Simulation summary

| Compound | Space group | System | Method | a_iso(¹⁴N) [MHz] | Dipolar hyperfine coupling T of ¹⁴N (A∥ = A_iso + 2T) [MHz] | Voronoi spin population of the atom [electrons] | N_s↑ − N_s↓ in the atom's PAW sphere [electrons] | net p-electron spin within the atom's projector augmented-wave sphere [electrons] |
|---|---|---|---|---|---|---|---|---|
| β-trisilicon tetranitride | P63/m | N_{i}, charge 0, spin 1/2, about Cs symmetry, nucleus: N with 1 N at 1.31 Å and 2 Si at 1.70 to 1.75 Å, part of the defect, 1.31 Å from the atom with the most spin | HSE06 hybrid DFT | 12.8 | 20.9 | 0.382 | 0.009 | 0.250 |